Within HISS, an interstitial N2 molecule in amorphous In2O3 (at a site beside a void where it rests at charge 0 as an N2 molecule, with N bonded to no metal, and N bonded to no metal, Fermi level at the conduction band minimum, against N2 gas) (remark: a learned potential made the glass; not checked against measurements; without dispersion; one site in one model) is found to have a formation energy (charge 0) of 1.49 eV.
Within optB88-vdW//rev-vdW-DF2, H atom transfer from adsorbed SiH2Cl2 to the Si-terminated NiSi2(111) surface, leaving SiHCl2* (remark: the same calculation in rev-vdW-DF2 missed its lab check) is found to have an activation barrier from the adsorbed reactant of 0.54 eV and an energy of the transition state relative to the gas-phase reactant of 0.10 eV.
Within r²SCAN, an In atom (bonded to 5 O; 2.84 Å from the defect) at an O vacancy (charge +2; the missing O was bonded to 3 In and 1 Ga; nearest metals In at 2.0 Å, Ga at 2.2 Å, In at 2.4 Å, In at 2.8 Å and Zn at 3.5 Å) in InGaZnO4 in a low-density amorphous state at 4.75 g/cm³ (remark: not checked against measurements; a learned potential made the glass; without the cell's charged background, about 0.2 eV higher per unit of positive charge; with the core hole its sign may differ) is found to have an initial-state In 1s binding-energy shift (relative to its element's mean in the defect-free film) of 0.52 eV and an initial-state In 1s binding-energy shift (relative to the same atom without the defect) of 0.01 eV.
C on Si's site next to a vacancy of O in alpha-quartz SiO2 in P3221 (charge +1, spin 1/2, about C1 symmetry, nucleus: O with 1 C at 1.28 Å and 1 Si at 1.71 Å, 4.05 Å from the atom with the most spin) was studied in HSE06 (remark: this charge is never the stable one), where its isotropic ¹⁷O hyperfine coupling a equals -3.75 MHz, its axial ¹⁷O hyperfine coupling b (A∥ = a + 2b) equals -0.51 MHz, its quadrupole coupling eQVzz/h of ¹⁷O equals -9.24 MHz, its field-gradient asymmetry η equals 0.60, its net spin on the atom (in its Voronoi cell) equals 0.009 electrons and its net p spin on the atom (in its PAW sphere) equals 0.001 electrons.
Within LDA on r2SCAN+rVV10 geometries, a wurtzite Al0.67Sc0.33N(0001) capacitor with short-circuited Al(111) electrodes (8 cation planes thick, ordered alloy with zigzag chains of the rarer cation, fcc Al strained to fit the film, abrupt single-domain model, with 1/3 N removed and 1/3 O added for each outermost cation at its top interface) (remark: not checked against measurements; an electrode reconstructed) is found to have an energy difference between the polarities (polarized up minus down) of 0.22 J/m².
Within ωB97M-V//r2SCAN+rVV10, NF3/Ge(100)-p(2×2), clean surface with buckled dimers (coverage 0.78 per nm², reacted: split into NF2 (on Ge) and F (on Ge), 1 F-N bond opened) (remark: the same calculation in r2SCAN+rVV10 missed its lab check; other products may be lower) is found to have a reactive adsorption energy from the gas (negative if exothermic) of -3.70 eV.
Within ωB97M-V on a saddle from the learned potential OrbMol-v2, the gas-phase insertion AlF3 + SiCl2 → Al(SiCl2F)F2 (remark: not checked against measurements; DFT didn't confirm this saddle) is found to have a transition-state electronic energy relative to the separated reactants (singlet path, step 2 of 2) of -58.7 kJ/mol.
the O-site F dopant in amorphous InGaZnO (In/Ga/Zn = 4/1/1) (n-type limit (E_F at the CBM), chemical potentials set by ½F2 and ½O2, original first shell of the O site: Ga at 1.98 Å, In at 2.11, 2.23 and 2.43 Å) was studied in HSE06 (remark: a learned potential made the glass; not checked against measurements; one site in one model), where its formation energy (charge +1) equals -1.29 eV.
Within HSE06, interstitial B in InAl7N8 in Cm (an ordered alloy) is found to have a distance from the B atom to its nearest neighbour, N (charge +3) of 1.47 Å, a distance from the B atom to its nearest neighbour, N (charge +2) of 1.55 Å, a distance from the B atom to its nearest neighbour, N (charge +1) of 1.61 Å, a distance from the B atom to its nearest neighbour, N (charge 0) of 1.34 Å and a distance from the B atom to its nearest neighbour, N (charge -1) of 1.41 Å.
Within r2SCAN-D4//rev-vdW-DF2, solid Hf(C15H27NSi)(C5H5)(Me) (C15H27NSi has SMILES Cc1c(C)c(C)[c-]([Si](C)(C)[N-]C(C)(C)C)c1C) (molecular crystal, space group Pna21, 4 formula units per primitive cell, hypothetical packing copied from the Zr analogue, an ordered model of a disordered crystal) (remark: the same calculation in rev-vdW-DF2 missed its lab check on differences between like compounds) is found to have a static sublimation energy (no vibrations) of 106.9 kJ/mol, a sublimation enthalpy at 298 K (estimated as the static energy minus 2RT) of 102.0 kJ/mol and a D4 dispersion part of the static sublimation energy of 77.2 kJ/mol.
Within LAK on r2SCAN geometries, an O atom (bonded to 3 In; 2.28 Å from the defect) at interstitial H (charge -1; as H on metal; nearest metals Zn at 1.7 Å, Zn at 1.7 Å, In at 2.7 Å, In at 3.0 Å and Zn at 3.0 Å) in amorphous indium zinc oxide with an atomic In:Zn ratio of 1:5 (remark: such values missed their lab check; a learned potential made the glass; usually not the lowest form at this charge) is found to have a quadrupole coupling C_Q of ¹⁷O of 4.19 MHz.
Within optB88-vdW//rev-vdW-DF2, AlF3* → AlF2* + F* on W(110) (remark: the same calculation in rev-vdW-DF2 missed its lab check) is found to have an activation barrier from the adsorbed reactant of 0.62 eV and an energy of the transition state relative to the gas-phase reactant of -1.38 eV.
Within r2SCAN ΔSCF on r2SCAN+rVV10 geometries, a C atom (in C13H17HfO; bonded to 3 H and C; C-C 1.50 Å) of the adsorbed product of the step O-H* + Hf(MeCp)2Me(OMe) → O-Hf(MeCp)2(OMe)* + CH4 on hydroxylated α-Al2O3(0001), with 15.3 bridging OH per nm² (coverage 0.73 per nm²) (remark: not checked against measurements; the product may have lower forms) is found to have a core-level C 1s binding-energy shift (relative to C bonded to 3 H and C in gaseous Hf(MeCp)2Me(OMe)) of -1.19 eV, an initial-state part of the C 1s shift (relative to C bonded to 3 H and C in gaseous Hf(MeCp)2Me(OMe)) of -0.40 eV and a final-state (screening) part of the C 1s shift (relative to C bonded to 3 H and C in gaseous Hf(MeCp)2Me(OMe)) of -0.79 eV.
Within HSE06, interstitial O in amorphous In-Ga-Zn-O with an In:Ga:Zn atomic ratio of 1:4:1 (peroxide dumbbell when relaxed at charge 0, O–Ga 1.90 Å and O–Zn 2.00 Å at one end, O–Ga 2.00/2.18 Å at the other) (remark: a learned potential made the glass; not checked against measurements, and a related check on crystals missed; a single hole may be bound too weakly; one site in one model) is found to have a transition level below conduction band (0/-1) of 1.78 eV, a transition level below conduction band (-1/-2) of 1.69 eV, a transition level above valence band (0/-1) of 1.21 eV and a transition level above valence band (-1/-2) of 1.30 eV.
Within RPBE + transition-state theory with r2SCAN vibrations, ScSi in Cmcm (stoichiometric crystal) (remark: the same calculation in r2SCAN missed its lab check on diffusion in compounds; a lower path may exist) is found to have a Arrhenius activation energy at 300 °C of the net-transport (not tracer) diffusivity of whole formula units (along c) of 4.03 eV, a log10 of the net-transport (not tracer) diffusivity of whole formula units in cm²/s at 100 °C (along c) of -54.5, a log10 of the net-transport (not tracer) diffusivity of whole formula units in cm²/s at 300 °C (along c) of -35.5 and a log10 of the net-transport (not tracer) diffusivity of whole formula units in cm²/s at 400 °C (along c) of -30.2.
The reaction SiCl2(g) → SiCl2* (addition to dangling bonds; the Si atom bridges the two sites) at two bonded surface atoms (bare Si and bare C) on 4H-polytype SiC(11-20) otherwise covered by H (1.07 nm² slab cell) was studied in rev-vdW-DF2//r2SCAN+rVV10 (remark: not checked against measurements), where its reaction energy (from the separated reactants to the product) equals -1.87 eV.
The reaction Si-H* + AsH3 → Si-AsH2* + H2 on Si(110) at 1 ML H coverage (one H on every top-layer Si) (lateral cell area: 1.25 nm²) was studied in r2SCAN+rVV10 (remark: this method missed its lab check on barriers), where its activation barrier (from the adsorbed state) equals 2.07 eV and its transition-state energy (relative to the separated reactants) equals 1.92 eV.
Within ωB97M-V//ωB97X-D3(BJ), the gas-phase dissociation Zr(SiMe3)Cl3⁻ → ZrCl3⁻ + SiMe3 (remark: not checked against measurements; a ground state's spin is unsure) is found to have a dissociation energy at 0 K of 2.63 eV.
Within r2SCAN+rVV10, perovskite SrTiO3 with 2 substitutional Gd_Sr and 1 V_Sr in 4 formula units (most stable configuration found, stress-free, Pm symmetry, pseudocubic setting (a ≤ b ≤ c)) (remark: not checked against measurements; omits the quantum motion that keeps real SrTiO3 non-polar; includes local shifts around the defects) is found to have a mean polar displacement of Ti along a of 0.039 Å, a mean polar displacement of Ti along b of 0.133 Å and a mean polar displacement of Ti along c of 0.000 Å.
Within r2SCAN+rVV10, the reaction SiMe2(NMe2)2 → SiMe2(NMe2)* + NMe2* (SiMe2(NMe2)2 = bis(dimethylamino)dimethylsilane) on clean (0001) surface of ruthenium (lateral cell area: 1.01 nm²) (remark: this method missed its lab check on barriers) is found to have an activation barrier (from the adsorbed state) of 0.61 eV and a transition-state energy (relative to the separated reactants) of -1.46 eV.
A Ga atom (bonded to 4 O and 1 H; to 4 O without the defect; 2.15 Å from the defect) at interstitial H (charge -1; as H on metal; nearest metals In at 1.8 Å, In at 2.0 Å, Ga at 2.1 Å, In at 2.6 Å and In at 3.5 Å) in amorphous In-Ga-Zn-O (In:Ga:Zn = 4:2:3) was studied in LAK on r2SCAN geometries (remark: such values missed their lab check; a learned potential made the glass; usually not the lowest form at this charge), where its quadrupole coupling C_Q of ⁷¹Ga equals -7.0 MHz.
An O atom (bonded to 3 In; 3.17 Å from the defect) at an O vacancy holding one H (charge +1; as H on metal; the missing O was bonded to 2 In and 1 Ga; nearest metals In at 2.0 Å, In at 2.4 Å, Ga at 2.4 Å, Ga at 3.2 Å and Zn at 3.5 Å) in amorphous In-Ga-Zn-O (In:Ga:Zn = 3:1:2) was studied in LAK on r2SCAN geometries (remark: such values missed their lab check; a learned potential made the glass), where its quadrupole coupling C_Q of ¹⁷O equals 5.56 MHz.
Within transition-state theory on rev-vdW-DF2//r2SCAN+rVV10 (no better than guessing on published processes), the initial uptake of (cyclopentadienyl)tris(dimethylamido)hafnium after the inhibitor 3-hexyne (100 Pa; a layer with a one-molecule gap in each cell wherever it stays) on bare W(110) vs. a-SiO2 (4.1 OH/nm²) (precursor partial pressure 10 Pa) (remark: this method missed its lab check on sticking probabilities; first steps on ideal surfaces, not a film's selectivity; one patch of a glass that a learned potential made; the slab has a lower form; this approach missed its lab check on selectivity; uptake on W(110) is rough) is found to have a log10 of the uptake rate on W(110) over that on SiO2 (150 °C) of -11.0, a log10 of the uptake rate on W(110) over that on SiO2 (250 °C) of -11.0 and a log10 of the uptake rate on W(110) over that on SiO2 (350 °C) of -10.9.
the aqueous cleavage of the Si-Si bond of SiF-Si under the dimer of a nine-atom cage cut from Si(100) and capped with H (a cluster model of silicon) by water (neat H₂O, direct path not via an adduct, 3 added explicit H₂O) was studied in PBE0-D3(BJ)/SMD//B3LYP-D4 (remark: this method missed its lab check; a structure keeps a stray imaginary mode; the vibrations don't confirm a saddle), where its Gibbs energy of the first transition state relative to the separated reactants (Si-O forms, Si-Si breaks and 2 H transfers, 25 °C) equals 98.4 kJ/mol.